Calculated properties

Formula, Symmetry, System, Theory, Remark, Density of states within about 0.4 eV of the Fermi level [states/eV per atom]
ScIr2NiB, P4/mmm, "neutral B vacancy, 30-atom cell", HISS, -, 0.410
Cu₃Pd₄Pt, Pmma, "neutral antisite palladium on the platinum sublattice, 32-atom simulation cell", PBEsol, -, 0.948
ordered Hf₀.₅Zr₀.₅As₀.₅P₀.₅, P6₃mc, "antimony at the phosphorus position, substitution level 1/8", rev-vdW-DF2, -, 0.304
B₄HfTa, P6/mmm, -, r²SCAN+rVV10, doubtful, 0.226